Calculations on an isolated neutral Ne–Nb atom pair (head-on approach along the lowest potential curve found, at the stated c.m. energy) with scalar-relativistic Hartree-Fock (remark: not checked against measurements) yield a r_min at 1 eV of 2.033 Å, a r_min at 3 eV of 1.765 Å, a r_min at 10 eV of 1.488 Å, a r_min at 30 eV of 1.220 Å, a r_min at 100 eV of 0.908 Å and a r_min at 300 eV of 0.681 Å.
Calculations on the gas-phase reaction SeMe(NMe2) → SeMe + NMe2 with a collision-limit estimate on r²SCAN-D4//PBE0-D3(BJ) (remark: not checked against measurements) yield a log10 of an upper bound on the high-pressure rate constant in s⁻¹ at 200 °C of -0.8, a log10 of an upper bound on the high-pressure rate constant in s⁻¹ at 300 °C of 2.6 and a log10 of an upper bound on the high-pressure rate constant in s⁻¹ at 400 °C of 5.0.
With PBE0-D3(BJ), we obtain for the gas-phase reaction TaEt5 + HF → TaEt4F + C2H6 a magnitude of the imaginary frequency at the transition state of 288 cm-1, a F···H separation in the TS structure for the bond undergoing scission of 1.045 Å, a Ta···C separation in the TS structure for the bond undergoing scission of 2.361 Å, an internuclear distance of the partially formed C-H bond in the activated complex of 1.536 Å and an internuclear distance of the partially formed Ta-F bond in the activated complex of 2.332 Å.
Calculations on the reaction O-SiH2(NEt2)* → O-SiH3* + EtN=CHMe (β-hydride elimination; following O-H* + SiH2(NEt2)2 → O-SiH2(NEt2)* + HNEt2; the grafted Si is bonded to one O of the surface) on OH-covered a-SiO2 with 4.1 OH nm⁻² (lateral cell area of 1.45 nm²) with r²SCAN+rVV10 (remark: one patch of a glass that a learned potential made) yield a new Si-H bond length in the product of 1.48 Å.